Computed values

RPBE ΔSCF on r2SCAN+rVV10 geometries run on bare W(110) slab, W atom (bonded to 6 F) of intact adsorbed WF6, coverage 0.88 per nm² (remark: its lab check passed, but had no case like this; at best metastable, as a reacted form is lower; less sure for a transition metal in a compound) finished: EB(W 4f7/2) (EF = 0, calibrated to one experimental line) = 33.97 eV, binding energy offset of the tungsten 4f7/2 photoemission peak from the substrate's own peak = 2.58 eV